HSE06 run on galena (lead monosulfide) (Fm-3m), Rh_Pb defect, chemical potentials referenced to the elemental phases (remark: a hybrid suits this metal reservoir poorly; not checked against measurements) finished: formation energy with Fermi level in mid gap = 1.27 eV, most stable charge with Fermi level in mid gap = 1 e, formation energy with Fermi level at valence band top (charge +1) = 0.87 eV, formation energy with Fermi level at valence band top (charge 0) = 1.35 eV, formation energy with Fermi level at valence band top (charge -2) = 2.83 eV
HSE06 run on GaAl7N8 (Cm), Ce_Ga defect, chemically ordered alloy, elemental reservoirs (Δμi = 0 for all species) (remark: a hybrid suits this metal reservoir poorly; not checked against measurements) finished: formation energy with Fermi level in mid gap = 0.39 eV, most stable charge with Fermi level in mid gap = 0.00 e, formation energy with Fermi level at valence band top (charge +1) = -2.13 eV, formation energy with Fermi level at valence band top (charge 0) = 0.39 eV
rev-vdW-DF2 with HSE06 band edges run on Ga7AlAs8 (F-43m), Sb_As defect, ordered alloy, 16e site, CN = 4 (Ga), mean bond 2.46 Å, μi set to the pure elemental phases (remark: not checked against measurements) finished: formation energy with Fermi level in mid gap = 0.75 eV, most stable charge with Fermi level in mid gap = 0.00 e
rev-vdW-DF2 with HSE06 band edges run on rutile germanium(IV) oxide (P42/mnm), Ba_Ge defect, chemical potentials referenced to the elemental phases (remark: not checked against measurements) finished: formation energy with Fermi level in mid gap = 7.42 eV, most stable charge with Fermi level in mid gap = -1 e
HSE06 run on Ge4SeS3 (P-1), Bi_S defect, ordered alloy, site 2i, nearest neighbors Ge ×3, mean distance 2.43 Å, μ set to pure-element values (remark: not checked against measurements) finished: formation energy with Fermi level in mid gap = 1.95 eV, most stable charge with Fermi level in mid gap = -1 e, formation energy with Fermi level at valence band top (charge +1) = 1.97 eV, formation energy with Fermi level at valence band top (charge 0) = 2.25 eV, formation energy with Fermi level at valence band top (charge -1) = 2.77 eV
HSE06 run on GaAlSb2 (P-4m2), Sr_Ga defect, chemically ordered alloy, elemental reservoirs (Δμi = 0 for all species) (remark: not checked against measurements) finished: formation energy with Fermi level in mid gap = 0.68 eV, most stable charge with Fermi level in mid gap = -1 e, formation energy with Fermi level at valence band top (charge 0) = 1.04 eV, formation energy with Fermi level at valence band top (charge -1) = 1.23 eV
HSE06 run on MgZnO2 (Pmc21), B_O defect, ordered alloy, substitution at a 2a site surrounded by 2 magnesium and 2 zinc atoms on average 1.98 Å away, atoms exchanged with the pure elemental phases (remark: not checked against measurements) finished: formation energy with Fermi level in mid gap = 4.36 eV, most stable charge with Fermi level in mid gap = 3 e, formation energy with Fermi level at valence band top (charge +3) = -1.44 eV, formation energy with Fermi level at valence band top (charge +2) = 1.30 eV, formation energy with Fermi level at valence band top (charge +1) = 4.13 eV
HSE06 run on ferroelectric lithium metaniobate, Ba_Li defect, chemical potentials referenced to the elemental phases (remark: not checked against measurements) finished: formation energy with Fermi level in mid gap = -0.24 eV, most stable charge with Fermi level in mid gap = 1 e, formation energy with Fermi level at valence band top (charge +1) = -2.81 eV, formation energy with Fermi level at valence band top (charge 0) = 1.73 eV
rev-vdW-DF2 with HSE06 band edges run on alpha-gallium sesquioxide, Ca_Ga defect, chemical potentials referenced to the elemental phases (remark: not checked against measurements) finished: formation energy with Fermi level in mid gap = -0.33 eV, most stable charge with Fermi level in mid gap = -1 e
r2SCAN with HSE06 band edges run on Ga3AlP4 (P-43m), C_i defect, chemically ordered alloy, elemental reservoirs (Δμi = 0 for all species) (remark: a lower state may be missing; not checked against measurements) finished: formation energy with Fermi level in mid gap = 4.50 eV, most stable charge with Fermi level in mid gap = 0.00 e
r2SCAN with HSE06 band edges run on MgZn3Se4 (P-43m), Sc on Mg's site, an ordered alloy, with the pure elements as reservoirs (remark: not checked against measurements) finished: formation energy with Fermi level in mid gap = -0.71 eV, most stable charge with Fermi level in mid gap = 1 e
r2SCAN with HSE06 band edges run on cubic lanthanum sesquioxide, Br_O defect, chemical potentials referenced to the elemental phases (remark: not converged with the cell's size; not checked against measurements) finished: formation energy with Fermi level in mid gap = 2.94 eV, most stable charge with Fermi level in mid gap = 1 e
HSE06 run on Al2SbAs (P-4m2), Cl on Sb's site, an ordered alloy, with the pure elements as reservoirs (remark: not checked against measurements) finished: formation energy with Fermi level in mid gap = 0.27 eV, most stable charge with Fermi level in mid gap = 0.00 e, formation energy with Fermi level at valence band top (charge +2) = -0.94 eV, formation energy with Fermi level at valence band top (charge 0) = 0.27 eV
rev-vdW-DF2 with HSE06 band edges run on sphalerite zinc monoselenide, Ag_i defect, chemical potentials referenced to the elemental phases (remark: a lower state may be missing; not checked against measurements) finished: formation energy with Fermi level in mid gap = 1.58 eV, most stable charge with Fermi level in mid gap = 1 e
HSE06 run on ferroelectric lithium metatantalate, Ba_Ta defect, chemical potentials referenced to the elemental phases (remark: a hybrid suits this metal reservoir poorly; not checked against measurements) finished: formation energy with Fermi level in mid gap = 7.57 eV, most stable charge with Fermi level in mid gap = -3 e, formation energy with Fermi level at valence band top (charge +3) = 4.63 eV, formation energy with Fermi level at valence band top (charge +1) = 7.84 eV, formation energy with Fermi level at valence band top (charge -1) = 11.21 eV, formation energy with Fermi level at valence band top (charge -3) = 15.71 eV
rev-vdW-DF2 with HSE06 band edges run on luzonite Ga3AlAs4 (P-43m), Sb_As defect, chemically ordered alloy, elemental reservoirs (Δμi = 0 for all species) (remark: not checked against measurements) finished: formation energy with Fermi level in mid gap = 0.83 eV, most stable charge with Fermi level in mid gap = 0.00 e